When SrO2(001) with a cubic NbN(100) overlayer is calculated with r2SCAN+rVV10, the minimum interfacial distance is 1.77 angstrom and the interface dipole is -0.404 eV.
We ran r2SCAN+rVV10 on monoclinic cesium fluorosulfate in P21/c and found that its adhesion energy per unit area on Ag(001) calculated with r2SCAN+rVV10 is 0.29 J/m^2.
We ran r2SCAN+rVV10 with HSE06 band edges on the 1L PbI2/ZrC(100) interface (remark: this method failed a lab check: a barrier's change between two contacts, against spectra) and found that its Schottky barrier to the valence band is 2.92 eV.
When Ca2PI(10-14) with a SrSe(100) overlayer is calculated with r2SCAN+rVV10, the work of separation W_sep is 0.998 J/m^2, the minimum interfacial distance is 2.95 angstrom and the interface dipole is -0.537 eV.